Within DFT (r2SCAN), SrAgAl$_3$ (I4mm) is found to have a permittivity at 633 nm (ε1) of -6.2 and a permittivity at 633 nm (ε2) of 22. Within r2SCAN+rVV10 shifted to the HSE06 gap, WMo$_2$Te$_2$Se$_4$ (P3m1) is found to have a refractive index at 589 nm (across c) of 4.68 and a refractive index at 589 nm (along c) of 3.50. Within DFT (r2SCAN), SrCoGe$_3$ (I4mm) is found to have a plasma frequency of 3.63 eV, a rms Fermi velocity of 5.02 ×10⁵ m/s, a resistivity times mean free path of 19.3 ×10⁻¹⁶ Ω m², a lowest plasma frequency of 3.24 eV, a highest plasma frequency of 4.29 eV and a resistivity times mean free path along best axis of 14.1 ×10⁻¹⁶ Ω m². Within DFT (r2SCAN), layered perovskite Na$_2$Eu$_2$Ti$_3$O$_{10}$ is found to have a site moments (Eu) of 6.16 μB.